Computed values

SiH<sub>2</sub>CH<sub>3</sub>* dissociation to SiHCH<sub>3</sub>* + H* over the hexagonal MoSi<sub>2</sub>(10-11) surface with Si termination by rev-vdW-DF2 → d(Si–H) at the transition state for the bond being cleaved 1.86 Å, imaginary frequency of the transition state (magnitude, rigid slab) 406 cm^-1, total net Bader charge of the adsorbed species in the TS geometry -0.06 e, ZPE difference between transition state and initial state -0.06 eV